am-InGaZnO4, In atom (bonded to 5 O; 3.95 Å from the defect) at an O vacancy holding one H (charge -1; as H on metal; the missing O was bonded to 1 In, 1 Ga and 1 Zn; nearest metals Zn at 2.0 Å, In at 2.1 Å, Ga at 2.2 Å, Ga at 2.6 Å and Ga at 2.9 Å); DFT (r2SCAN) (remark: not checked against measurements; a learned potential made the glass; it may ionize in a larger cell; metals trap two of the electrons, and in HSE06 such forms are almost never as stable as charge +1; without the cell's charged background, about 0.2 eV higher per unit of positive charge; with the core hole its sign may differ); initial-state indium 1s core-electron binding energy minus its mean value in the film without defects -0.09 eV; initial-state indium 1s core-electron binding energy minus that of the same atom without the defect 0.08 eV